Simulation summary

G0W0@ωB97X-D3(BJ)//ωB97X-D3(BJ) predicts that gaseous PFCl2 (name: dichlorofluorophosphine) (remark: not checked against measurements) has an IE of occupied level 9, numbered from the top with degenerate levels merged of 21.0 eV, an IE of occupied level 10, numbered from the top with degenerate levels merged of 25.7 eV, an IE of occupied level 11, numbered from the top with degenerate levels merged of 27.1 eV and an IE of occupied level 12, numbered from the top with degenerate levels merged of 38.5 eV.

G0W0@ωB97X-D3(BJ)//ωB97X-D3(BJ) predicts that gaseous GeMe2Cl2 (name: dichlorodimethylgermane) (remark: not checked against measurements) has an IE of occupied level 9, numbered from the top with degenerate levels merged of 23.0 eV, an IE of occupied level 10, numbered from the top with degenerate levels merged of 23.4 eV, an IE of occupied level 11, numbered from the top with degenerate levels merged of 24.5 eV and an IE of occupied level 12, numbered from the top with degenerate levels merged of 25.2 eV.

G0W0@ωB97X-D3(BJ)//ωB97X-D3(BJ) predicts that gaseous PH2(NCO) (name: (isocyanato)phosphine) (remark: not checked against measurements) has an IE of occupied level 9, numbered from the top with degenerate levels merged of 22.4 eV, an IE of occupied level 10, numbered from the top with degenerate levels merged of 29.5 eV and an IE of occupied level 11, numbered from the top with degenerate levels merged of 34.1 eV.